Compound & System & Method & Remark & ⁶⁷Zn NMR quadrupolar coupling parameter C_Q [MHz] & Electric field gradient asymmetry parameter \\
\hline
a-InGaZnO$_4$ model prepared by cooling at 3 K/ps & Zn atom (neighbours O at 1.90, 1.92, 2.02 and 2.41 Å; nearest metal In at 3.01 Å; 2.5 Å from the defect) at an O vacancy (charge +2; the missing O was bonded to 2 In and 1 Zn; nearest metals In at 2.2 Å, Zn at 2.5 Å, Ga at 2.9 Å, In at 3.4 Å and Zn at 3.5 Å) & HSE06 on r²SCAN geometries & such values missed their lab check; a learned potential made the glass & 40.3 & 0.83 \\